Computed values

| crystal | space group | system | method | remark | result |
|---|---|---|---|---|---|
| La$_{5}$Zn$_{3}$ | P4/mmm | Ga$_{\mathrm{Zn}}$ center (site 1 of 2), substitution level 1/12 | BEEF-vdW | - | density of states within about 0.4 eV of the Fermi level 1.157 states/eV per atom |
| Zr$_{5}$Si$_{3}$ | Fmmm | - | HSEsol | - | density of states within about 0.4 eV of the Fermi level 0.677 states/eV per atom |
| Ca$_{4}$GeP | P4/mmm | Sc$_{\mathrm{Ca}}$ center, substitution level 1/16 | r²SCAN | - | density of states within about 0.4 eV of the Fermi level 0.411 states/eV per atom |
| TiWAl6 | C2/m | Hf substituting for Ti, 1 in 6 | SCAN | - | density of states within about 0.4 eV of the Fermi level 0.270 states/eV per atom |
| Nb$_{3}$Ti$_{5}$C$_{8}$ | R3m | Sc$_{\mathrm{Ti}}$ center (site 4 of 5), dopant: Sc, 6.67% | PBEsol | - | density of states within about 0.4 eV of the Fermi level 0.268 states/eV per atom |
| ZrTaIr6 | P4/mmm | neutral Ta vacancy, 32-atom cell | PBEsol | - | density of states within about 0.4 eV of the Fermi level 0.745 states/eV per atom |
| Heusler FeCo$_{2}$Ge | - | Cr$_{\mathrm{Co}}$ center, substitution level 1/16 | PBEsol | - | density of states within about 0.4 eV of the Fermi level 1.035 states/eV per atom; spin polarisation near the Fermi level -53.28 %; net spin moment of the cell 42.08 μB; largest spin moment on one atom 2.848 μB |
| AlB2-type YB2 | P6/mmm | Sb substituting for Y, 1 in 18 | HSE06 | - | density of states within about 0.4 eV of the Fermi level 0.214 states/eV per atom |
| Ti$_{3}$AgCu$_{4}$ | Pmm2 | Vac$_{\mathrm{Cu}}^{×}$ center (next to 4 Cu and 8 Ti), 32-atom simulation cell | HSE06 | - | density of states within about 0.4 eV of the Fermi level 0.554 states/eV per atom |
| Ta$_{2}$Ru | P-3m1 | - | mBEEF | - | density of states within about 0.4 eV of the Fermi level 0.455 states/eV per atom |
| Cu$_{2}$SnTe$_{3}$ | Cm | - | LDA | - | density of states within about 0.4 eV of the Fermi level 0.225 states/eV per atom |
| Ti2TaNbC4 | I4/mmm | - | r²SCAN | - | density of states within about 0.4 eV of the Fermi level 0.284 states/eV per atom |
| ordered PtS$_{0.25}$Se$_{1.25}$Te$_{0.5}$ | P3m1 | I$_{\mathrm{Te}}$ center (site 1 of 2), substitution level 1/6 | r2SCAN+rVV10 | - | density of states within about 0.4 eV of the Fermi level 0.303 states/eV per atom |
| PtSnNb$_{2}$S$_{8}$ | - | Vac$_{\mathrm{S}}^{×}$ center (site 1 of 8) in a sheet, 36-atom simulation cell | r2SCAN+SOC | - | density of states within about 0.4 eV of the Fermi level 0.304 states/eV per atom |
| PdAu$_{9}$Ag$_{2}$ | P4/mmm | - | optB86b-vdW | - | density of states within about 0.4 eV of the Fermi level 0.306 states/eV per atom |
| ScPd$_{4}$CuGa$_{2}$ | P4/mmm | - | PBEsol | - | density of states within about 0.4 eV of the Fermi level 0.489 states/eV per atom |
| CaPd$_{2}$Ag$_{4}$ | I4/mmm | Pd$_{\mathrm{Ag}}^{×}$ center, 28-atom simulation cell | vdW-DF3-opt1 | - | density of states within about 0.4 eV of the Fermi level 0.366 states/eV per atom |
| Sc$_{4}$CNSe$_{2}$ | P2/m | Vac$_{\mathrm{Sc}}^{×}$ center (next to 2 C and 1 N), 32-atom simulation cell | HSE06 | - | density of states within about 0.4 eV of the Fermi level 0.131 states/eV per atom |
| La2Pt4CuSi3 | C222 | - | N12-SX | - | density of states within about 0.4 eV of the Fermi level 0.357 states/eV per atom |
| BaCuZn$_{2}$ | R-3m | Cu$_{\mathrm{i}}^{×}$ center, 32-atom simulation cell | PBEsol | - | density of states within about 0.4 eV of the Fermi level 0.572 states/eV per atom |
| Ti$_{2}$Sn | P6$_{3}$/mmc | Sb$_{\mathrm{Sn}}$ center, substitution level 1/12 | r²SCAN | doubtful: the average over energy may be far from the value at the Fermi level itself, and can even change the other way | density of states within about 0.4 eV of the Fermi level 0.849 states/eV per atom |
| VPt$_{6}$Pd | P4/mmm | - | LDA | - | density of states within about 0.4 eV of the Fermi level 1.109 states/eV per atom |
| ScIr$_{2}$Ga$_{4}$ | R-3m | Ir$_{\mathrm{Ga}}^{×}$ center (10-fold site), 49-atom simulation cell | PBEsol | - | density of states within about 0.4 eV of the Fermi level 0.429 states/eV per atom |
| Ta$_{4}$AuSiC$_{2}$ | P-6m2 | Vac$_{\mathrm{Au}}^{×}$ center, 32-atom simulation cell | HSEsol | - | density of states within about 0.4 eV of the Fermi level 0.357 states/eV per atom |